First-principles data

monoclinic zirconium(IV) oxide, substitutional Ge impurity at the Zr site neighboring a substitutional Hf impurity at the Zr site (Ge_Zr–Hf_Zr), charge -1, spin 1/2, about C1 symmetry, nucleus: Ge with 3 O at 1.84 to 1.87 Å, part of the defect and with the most spin; r²SCAN on HSE06 geometries (remark: this charge is never the stable one); ⁷³Ge quadrupolar coupling constant: 31.9 MHz; spin density integrated over the atom's Voronoi cell: 0.477 electrons